Calculated properties

[HSEsol] chalcopyrite ZnGeSb2 [I-42d]: volume = 28 A^3/atom
[DFT (r2SCAN)] NdAlTeO6 [P-31c]: volume = 13 A^3/atom
[r2SCAN+rVV10] BiTa3O9 [P21/m]: volume = 13 A^3/atom
[DFT (r2SCAN)] NaAgGa2O4 [I-4]: volume = 13 A^3/atom